Computed values

Compound	Symmetry	System	Method	Volume [Å³/atom]
TbRhBi	Pnma	ISPIN = 1	r2SCAN	22